Computed values

| Compound | Symmetry | System | Functional | Result |
|---|---|---|---|---|
| ordered Ba1.5Ca0.5Ag2SeTeF2 | I4mm | +2.4% biaxial strain in (001), no Poisson relaxation | GGA-PBEsol | strain energy Es 8.982 meV/atom; ⟨σ∥⟩ (tension positive) 2.546 GPa |
| beta-NiMn | - | +1% biaxial strain in (001), no Poisson relaxation | MEAM (force field) | strain energy Es 1.996 meV/atom; ⟨σ∥⟩ (tension positive) 2.679 GPa |
| Ga6AlInAs7Sb | Cm | -0.5% uniaxial strain along [001] | PET-OMat-S (machine-learned potential) | strain energy Es 0.165 meV/atom; applied uniaxial stress (σ > 0 for tension) -0.433 GPa |
| Ru4CoAu4 | I4/mmm | -3.6% equibiaxial strain in (100) | PET-OMat-S (machine-learned potential) | strain energy Es 29.30 meV/atom; ⟨σ∥⟩ (tension positive) -7.697 GPa |
| CuSnSb2 | I-42d | +1.5% biaxial strain in the (001) plane | SevenNet-l3i5 (machine-learned potential) | strain energy Es 1.502 meV/atom; ⟨σ∥⟩ (tension positive) 0.535 GPa |
| AgIn2F7 | R-3m | -2.25% strain along [0001], no Poisson relaxation | PET-OMAD-S (machine-learned potential) | strain energy Es 3.131 meV/atom; applied uniaxial stress (σ > 0 for tension) -3.434 GPa |
| Na2NiO2 | Immm | -1.5% biaxial strain in (100), no Poisson relaxation | MACE-MPA-0 (machine-learned potential) | strain energy Es 2.364 meV/atom; ⟨σ∥⟩ (tension positive) -1.917 GPa |
| In4Al2NAs5 | P3m1 | -2% equibiaxial strain in (0001) | N12 | strain energy Es 8.413 meV/atom; ⟨σ∥⟩ (tension positive) -2.806 GPa |
| B5PAs3Sb | R3m | +2% biaxial strain in the (10-10) plane | MACE-MPA-0 (machine-learned potential) | strain energy Es 9.870 meV/atom; ⟨σ∥⟩ (tension positive) 5.356 GPa |
| Chevrel-phase Mo3Te4 | - | -0.8% equibiaxial strain in (11-20) | HSE | strain energy Es 0.297 meV/atom; ⟨σ∥⟩ (tension positive) -0.354 GPa |
| Ti5MoCo4 | P4/mmm | +2.25% biaxial strain in the (001) plane, other dimensions held | SevenNet-0 (machine-learned potential) | strain energy Es 14.96 meV/atom; ⟨σ∥⟩ (tension positive) 7.382 GPa |
| Ti3NbAl8 | Cm | ε_[010] = +2%, uniaxial | MACE-MPA-0 (machine-learned potential) | strain energy Es 2.291 meV/atom; applied uniaxial stress (σ > 0 for tension) 2.318 GPa |
| Ga6AsP5 | C222 | ε_[010] = +1.6%, uniaxial | GFN1-xTB (tight binding) | strain energy Es 1.275 meV/atom; applied uniaxial stress (σ > 0 for tension) 1.146 GPa |
| Cu4AlGa2BS8 | C2 | -1.5% biaxial strain in (001), no Poisson relaxation | MACE-MPA-0 (machine-learned potential) | strain energy Es 4.808 meV/atom; ⟨σ∥⟩ (tension positive) -2.993 GPa |
| In2BiS4 | Imma | ε_[010] = +4.5%, uniaxial | r²SCAN | strain energy Es 3.829 meV/atom; applied uniaxial stress (σ > 0 for tension) 1.109 GPa |
| ordered WS0.5SeTe0.5 | P3m1 | +0.8% equibiaxial strain in (0001) | SevenNet-0+D3(BJ) (machine-learned potential) | strain energy Es 1.678 meV/atom; ⟨σ∥⟩ (tension positive) 1.609 GPa |